Ti$_{3}$NiAl$_{2}$C in Fd-3m, No. 227 by r2SCAN => density ρ 4.80 g cm⁻³, ΔE vs. competing phases -50 meV per atom, cohesive energy 5.53 eV/atom, density of states at the Fermi level 0.81 per eV per atom
Ti$_{4}$GaN$_{2}$ in Cmcm, No. 63 by r2SCAN => density ρ 5.56 g cm⁻³, ΔE vs. competing phases 31 meV per atom, cohesive energy 5.83 eV/atom, density of states at the Fermi level 0.43 per eV per atom